First-principles data

LDA predicts that Mn3FeRu2As3 (Amm2) (remark: doubtful: it includes the strain energy of another functional's geometry) has an energy of mixing from MnFeAs and MnRuAs in the P-62m structure of 3.531 meV/atom.